{"formula": "the gas-phase dissociative ionization e⁻ + AlCl3(SMe2) → AlCl3⁺ + Me2S + 2 e⁻", "xc": "r2SCAN-D4//ωB97X-D3(BJ)", "remark": "not checked against measurements", "thermochemical threshold at 0 K [eV]": 12.42}
{"formula": "gas-phase dissociative electron attachment e⁻ + InMe2(NMe2) → InMe2 + NMe2⁻", "xc": "CCSD(T)//ωB97X-D3(BJ)", "remark": "not checked against measurements", "thermochemical threshold at 0 K [eV]": 2.29}
{"formula": "gas-phase dissociative ionization e⁻ + TiCp(NMe2) → Ti(NMe2) + Cp⁺ + 2 e⁻", "xc": "ωB97M-V//ωB97X-D3(BJ)", "remark": "not checked against measurements; a ground state's spin is unsure", "thermochemical threshold at 0 K [eV]": 12.69}
{"formula": "O⁻ + PCl₂⁺ ion-pair channel of gas-phase POCl₂ under electron impact", "xc": "PBE0-D3(BJ)//ωB97X-D3(BJ)", "remark": "not checked against measurements", "thermochemical threshold at 0 K [eV]": 12.10}